According to rev-vdW-DF2, Hg6As3PCl4 (P1) has a formation energy referenced to the P-1 phases of Hg3As2Cl2 and Hg3P2Cl2 of 3.063 meV/atom.
At the rev-vdW-DF2 level, Hg3AsPCl2 (P1) shows a formation energy referenced to the P-1 phases of Hg3As2Cl2 and Hg3P2Cl2 of 4.795 meV/atom.
According to HSE06+D3, Hg6AsP3Cl4 (P1) has a formation energy referenced to the P-1 phases of Hg3As2Cl2 and Hg3P2Cl2 of 2.645 meV/atom.